Calculated properties

* K2In2TeS3 in C2/c: r2SCAN+rVV10 shear modulus 9 GPa, Young's modulus (Y) 25 GPa
* V2MoSi in P42/mmc: r2SCAN shear modulus 129 GPa, Young's modulus (Y) 326 GPa
* Sc3B4O in P63/mmc: r2SCAN shear modulus 184 GPa, Young's modulus (Y) 419 GPa
* Ba4Mn3O10 in Cmce: r2SCAN+U shear modulus 57 GPa, Young's modulus (Y) 145 GPa
* NaNbTe2 in P63/mmc: r2SCAN shear modulus 32 GPa, Young's modulus (Y) 79 GPa
* PbCuOSe in P4/nmm: r2SCAN shear modulus 18 GPa, Young's modulus (Y) 45 GPa
* ZrSn2O6 in P42/mnm: r2SCAN shear modulus 97 GPa, Young's modulus (Y) 252 GPa
* magnesium silicon arsenide (MgSiAs2) in P-42c: r2SCAN shear modulus 31 GPa, Young's modulus (Y) 81 GPa